Within DFT-PBEsol, CsK4CuO2Se (space group P4/mmm) is found to have an effective mass of electrons of 0.64 mₑ.

Within DFT-r2SCAN, Ba2CdO3 (space group P-3m1) is found to have an effective mass of electrons of 0.39 mₑ.